bare amorphous InGaZnO4 substrate, Ga atom (in C4H10Ga; bonded to 2 C, and to 2 O of the surface) of reacted GaEt3 (split into C4H10Ga (on O) and C2H5 (on Ga)), surface coverage 0.86 nm⁻² by r2SCAN ΔSCF on r2SCAN+rVV10 geometries (remark: its lab check passed, but had no case like this; one small patch, and a learned potential made the glass; its calibration, in a metal, may not carry over; other products may be lower) => Ga 2p3/2 core-electron binding energy (CEBE) from the adsorbate-free substrate's vacuum level on a scale anchored to one measured line 1122.16 eV